Mn(SO4)2 (C2/m) by r²SCAN+U+rVV10 => average Bader volume of Mn 7.2 Å³, average Bader volume of S 3.6 Å³, average Bader volume of O 15.0 Å³
SrCa12Ag6 (Im-3) by r2SCAN meta-GGA => computed E_gap 0.0 eV
CsBe2MnCl8 (P-1) by r²SCAN+U+rVV10 => volume per atom 24 A^3/atom
URu6P4 (P-6m2) by r2SCAN meta-GGA => volume per atom 14 A^3/atom
Sr6Ir(CN2)2N3 (P2_12_12) by r2SCAN meta-GGA => 44 component of the elastic stiffness tensor in Voigt notation 20.5 GPa, 55 component of the elastic stiffness tensor in Voigt notation 26.5 GPa, 66 component of the elastic stiffness tensor in Voigt notation 32.4 GPa
Y2NiGe (P2_1/m) by r2SCAN meta-GGA => mean interband ε″ (800–2500 nm) 28
VRh6Pt (P4/mmm) by r2SCAN meta-GGA => bare conduction-electron plasma energy Ep 6.04 eV, minimum unscreened plasma energy over polarizations 5.89 eV, lowest bulk plasmon energy 9.16 eV, plasmonic figure of merit −ε′/ε″ at 633 nm 0.74, opaque-surface solar absorptance α_sol 21 %, visible light transmittance of a 10 nm film 9 %
C2H2BrN3 (Pbca) by r²SCAN+rVV10 => energy separation between the two highest valence bands 0.00 eV
NbMnFeSn (F-43m) by r2SCAN meta-GGA => net magnetization 0.0 Bohr magnetons per atom
Sc2HfAs3 (I4/mmm) by r2SCAN meta-GGA => Sc 3d partial density of states at the Fermi level per eV per Sc atom 0.33, Hf 5d partial density of states at the Fermi level per eV per Hf atom 0.53, As 4s partial density of states at the Fermi level per eV per As atom 0.004, As 4p partial density of states at the Fermi level per eV per As atom 0.080
C4H8F4MoN2O4Zn (P3121) by r²SCAN+rVV10 => heat of formation -1.1 eV/atom
Cr2Pt9Sb (P4/mmm) by r2SCAN meta-GGA => density of states at the Fermi level with spin-orbit coupling 0.88 per eV per atom